According to MEAM (force field), TiCo7 (space group Fm-3m) (-2.25% biaxial strain in the (001) plane) has a V/N of 11.3 Å³/atom.